BEEF-vdW, on RPBE's structures predicts that the MnFe₃Al₄(110) surface (I4/mmm, No. 139) (slab: large) has an adsorption energy of COOH by BEEF-vdW of -1.17 eV, an adsorption energy of HCOO by BEEF-vdW of -1.80 eV and an adsorption energy of COOH less that of HCOO by BEEF-vdW of 0.63 eV.